## bare Ru(0001), surface Ru atom (bonded to H and 9 Ru; level with the adsorbate-free surface's top heavy atom) beside intact adsorbed 2,2,6,6-tetramethyl-3,5-heptanedione (enol), coverage 0.63 per nm²
r2SCAN on r2SCAN+rVV10 geometries results
Ru Bader charge (ground state): 0.02 e
atoms-in-molecules (AIM) charge on Ru with the core vacancy present and its charge counted: -0.26 e